Computed values

* zinc-blende InP (space group F-43m), vacancy of P next to interstitial H, in its lowest form at each charge: HSE06 relaxation volume (charge state +2, electron reservoir at the VBM) 13.7 Å^3, relaxation volume (charge state +2, electron reservoir at the CBM) 42.1 Å^3, gradient of formation energy against tensile biaxial strain, (001) plane, charge +2, p-type limit (E$_{F}$ at VBM) -55 meV/%, strain sensitivity of the defect formation energy under [110] uniaxial tensile stress, signed minimum over orientations (q = +2, Fermi level at VBM) -32 meV/%, maximum strain derivative of the defect formation energy over orientations, uniaxial tension along [110], charge state +2, Fermi level at the VBM -23 meV/%
* cubic platinum dialuminide (space group Fm-3m), F in an interstitial position, ground-state configuration, F adjacent to 2 Al and 1 Pt: r2SCAN closest F-Al contact 1.81 angstrom, closest F-Pt contact 2.32 angstrom, shortest distance from F to any Al site of the undistorted host lattice 1.49 angstrom
* amorphous oxide with a metal composition of In:Ga:Zn = 1:2:1, O atom (bonded to 1 In, 1 Ga and 1 Zn; 3.20 Å from the defect) at an O vacancy (charge 0; the missing O was bonded to 3 In; nearest metals In at 1.8 Å, In at 2.0 Å, In at 2.6 Å, Ga at 3.4 Å and Ga at 4.0 Å): LAK on r²SCAN geometries (remark: such values missed their lab check; a learned potential made the glass; includes a lasting rearrangement of the glass) ¹⁷O QCC (C_Q) 4.80 MHz
* AlH$_{3}$F* + RuOF$_{3}$* → RuHOF$_{3}$* + AlH$_{2}$F* on Ru(0001): rev-vdW-DF2 (remark: this method puts whole depositions too far uphill) reaction energy relative to isolated adsorbed species, without coadsorbate interactions 0.44 eV
* clean Si(001)-(2×1) under −3.0% biaxial strain, reaction Al (second layer) + Si (top layer) → Al (top layer) + Si (second layer) (direct exchange between the top two layers; the two bonded atoms swap places directly, with no adatom or vacancy to help), surface cell area 2.22 nm²: transition-state theory on HSE06-D3(BJ)//r²SCAN+rVV10 (remark: not checked against measurements; its electronic state is in doubt; the reference surface relaxed to a lower form) log k (base 10, s⁻¹), 400 °C 4.6, log k (base 10, s⁻¹), 600 °C 6.7, log k (base 10, s⁻¹), 800 °C 8.0, log k (base 10, s⁻¹), 1000 °C 8.9
* reaction AlCl2(OH2)(g) + e⁻ → AlCl2(g) + H2O⁺(g) + 2e⁻: CCSD(T)//ωB97X-D3(BJ) (remark: not checked against measurements) thermochemical onset at 0 K 13.36 eV
* NCCN_ad → 2 CN_ad on Rh(211): RPBE//rev-vdW-DF2 activation energy from the adsorbed reactant 0.37 eV
* amorphous oxide with a metal composition of In:Ga:Zn = 2:1:3, In atom (neighbours O at 2.07, 2.12, 2.24, 2.25, 2.28 and 2.34 Å; nearest metal Zn at 3.00 Å; 3.44 Å from the defect) at interstitial H (charge 0; as H on metal; nearest metals Zn at 1.7 Å, Zn at 1.7 Å, Zn at 2.6 Å, Zn at 2.8 Å and Zn at 3.1 Å): r2SCAN (remark: a learned potential made the glass; this form is never the stable one in HSE06) s-orbital spin population in the atom's PAW sphere -0.001 electrons, p contribution to the atom's net spin in its projector augmented-wave (PAW) sphere -0.001 electrons, local d spin magnetization in the PAW sphere 0.000 electrons
* α-quartz silicon dioxide, Mg-N pair ($\mathrm{Mg_{Si}}$–$\mathrm{N_{O}}$), charge +1, spin 1, about C1 symmetry, nucleus: N with 1 O at 1.25 Å and 1 Si at 1.93 Å, part of the defect and with the most spin: HSE06 l = 1 component of the spin population in the atom's PAW sphere 0.925 electrons
* gas-phase bond fission of B(GeH$_{3}$)Cl$_{2}$ yielding B(GeH$_{3}$)Cl + Cl: ωB97M-V//ωB97X-D3(BJ) (remark: not checked against measurements) dissociation energy at 0 K 5.16 eV
* the aqueous conversion of [Cu(C3H2O4)(OH)(H2O)2]⁻ (square pyramidal, doublet, ligand bound by 2 carboxyl O) to [Cu(C3H2O4)(OH)(H2O)]⁻ (square planar, doublet, ligand bound by 2 carboxyl O), balanced by liquid water; ligand, in any protonation state: malonate: ωB97M-V/SMD//B3LYP-D4 with no outer waters (remark: not checked against measurements) standard Gibbs energy change at 25 °C -1.3 kJ/mol
* the gas-phase dissociation MnBr(CO)4⁺ → Mn(CO)4 + Br⁺: ωB97M-V//ωB97X-D3(BJ) (remark: not checked against measurements; far from the other functionals; a ground state's spin is unsure) ΔE$_{diss}$(0 K) 7.84 eV